Calculated properties

With rev-vdW-DF2, we obtain for trigonal TiMo4Se8Te2 (space group #156) an E_form of -0.51 eV/atom. With Stillinger-Weber (force field), we obtain for trigonal ordered Hg0.5Cd0.5Se0.5Te0.5 (space group #156) (ε_[1-100] = -1.2%, uniaxial) a V/N of 30.7 Å³/atom. With DFT (r2SCAN), we obtain for rhombohedral AlIn6P5Sb2 (space group #160) ((0001) in-plane biaxial strain of +2.4%, no out-of-plane cell relaxation) an E_strain of 13.32 meV/atom and a mean biaxial stress (tension positive) of 3.094 GPa. With DFT-PBEsol, we obtain for AuCu3-type Al3Pu (biaxially strained by +3% in the (001) plane) a total magnetic moment per atom of 0.00 μB per atom. With DFT-PBEsol, we obtain for tetragonal WFe5Si4 (space group #123) an elastic constant C33 of 474.6 GPa, an elastic constant C44 of 140.0 GPa, a Poisson's ratio (Voigt–Reuss–Hill average) of 0.275, a polycrystalline longitudinal elastic wave velocity vl of 7.230 km/s, a vt (polycrystal) of 4.026 km/s and a Debye temperature ΘD from the average sound velocity of 606.3 K. With DFT-PBEsol, we obtain for tetragonal Pd6Si (space group #123) a wavenumber of the lowest-lying optical phonon at the Brillouin zone centre (negative if imaginary) of 87.26 cm⁻¹. Calculations on tetragonal Cr7Mo (space group #139) (at p = 6 GPa) with DFT-PBEsol yield a bulk modulus K of 303 GPa. Calculations on monoclinic AgPd5 (space group #12) with hybrid DFT (HSE06) yield a calculated E_gap of 0.00 eV.